DFT results

ordered In₀.₇₅Al₀.₂₅As [No. 8], uniaxial [100] strain of -1% | DFT (PBE) | lattice parameter a: 14.07 Å | b-axis lattice constant: 4.291 Å | lattice parameter c: 7.439 Å | ρ_calc: 5.037 g/cm³ | average nearest-neighbour interatomic distance: 2.569 Å | shortest In–neighbor distance in the first coordination shell: 2.637 Å
Pd2GeBi [Cm] | DFT (PBE) | lattice parameter a: 7.059 Å | b-axis lattice constant: 8.517 Å | lattice parameter c: 5.431 Å | ρ_calc: 10.55 g/cm³ | average nearest-neighbour interatomic distance: 2.718 Å | cell angle beta (conventional cell): 107.5 °
NaLaHf2O6 [I-42m], +2% uniaxial strain along [001] | DFT (PBEsol) | lattice parameter a: 5.603 Å | lattice parameter c: 8.401 Å | ρ_calc: 7.743 g/cm³ | average nearest-neighbour interatomic distance: 2.164 Å | shortest O–neighbor distance in the first coordination shell: 2.055 Å | longest O bond length in the first coordination shell: 2.100 Å
SiGe [I-4m2] | DFT (PBEsol) | lattice parameter a: 3.926 Å | lattice parameter c: 16.59 Å | ρ_calc: 3.925 g/cm³ | average nearest-neighbour interatomic distance: 2.391 Å | shortest Si–neighbor distance in the first coordination shell: 2.371 Å | longest Si bond length in the first coordination shell: 2.399 Å